DFT results

Crystal, System, Theory, Remark, Result
amorphous SiO2 with 4.1 OH per nm², "reaction O-H* + RuCpEt(CO)2 → O-Ru(C5H5)(CO)2* + C2H6 (RuCpEt(CO)2 = dicarbonyl(cyclopentadienyl)(ethyl)ruthenium) at a full inhibitor layer of acetic acid (bound by AcOH + OH* → C2H3O2* + H2O; 3.4 per nm²), 1.45 nm² cell, gas at 10 Pa", transition-state theory on optB88-vdW//r2SCAN+rVV10, not checked against measurements; a higher saddle may lie on the way; a spectator ligand has slipped on or left its metal; an unconfirmed saddle; one patch of a glass that a learned potential made; the separated products may be too high; the slab has a lower form; with estimated vibrations, "log10 of net reaction events per site per second at 150 °C, disregarding competing reactions -27.8; log10 of net reaction events per site per second at 250 °C, disregarding competing reactions -22.7; log10 of net reaction events per site per second at 350 °C, disregarding competing reactions -19.3"
bare W(110), "reaction AlCl3 → AlCl3* (between the inhibitors) at a full inhibitor layer of butanethiol (bound by BuSH → C4H9S* + ½ H2; 6.1 per nm²), less one molecule per cell,, 1.48 nm² cell", optB88-vdW//r2SCAN+rVV10, "not checked against measurements; the inhibitors move aside, over an unknown barrier; the reference layer relaxed to a lower form", ΔE_rxn (separated reactants → adsorbed products) -1.83 eV
amorphous HfO2 with 6.7 OH per nm², "reaction O-H* + HfCp(NMe2)3 → O-Hf(C5H5)(NMe2)2* + HNMe2 (HfCp(NMe2)3 = (cyclopentadienyl)tris(dimethylamido)hafnium) at a full inhibitor layer of acetic acid (bound by AcOH + OH* → C2H3O2* + H2O; 6.7 per nm²), less one molecule per cell,, 1.19 nm² cell, gas at 10 Pa", transition-state theory on optB88-vdW//r2SCAN+rVV10, "not checked against measurements; a surface atom is drawn up, over an unknown barrier; from a constrained structure, not a true saddle; one patch of a glass that a learned potential made; other bonds change too; the inhibitors move aside, over an unknown barrier; the top may be a constrained point on the way into the layer; with estimated vibrations", "log10 kr (reverse reaction, kr in s⁻¹) at 250 °C -4.5"
"Ru (0001), bare", "H2O adsorbed on a full inhibitor layer of N,N-dimethylaniline (bound by PhNMe2 → C8H10N* + ½ H2; 1.9 per nm²), A = 1.57 nm² per cell", transition-state theory on r2SCAN+rVV10, this method missed its lab check on layers' densities and losses, "Arrhenius Ea for molecular desorption at 250 °C 0.38 eV; log10 A (s⁻¹), molecular desorption, 250 °C 14.5; log10 of the rate constant for non-dissociative desorption in s⁻¹ at 150 °C 10.0; log10 of the rate constant for non-dissociative desorption in s⁻¹ at 250 °C 10.9; log10 of the rate constant for non-dissociative desorption in s⁻¹ at 350 °C 11.4; log10 of the rate constant for non-dissociative desorption in s⁻¹ at 450 °C 11.8"